First-principles data

Task: estimate the DFT (PBEsol) result for SrCu₃Zn₂ (P6/mmm).
Answer: theoretical band gap 0.00 eV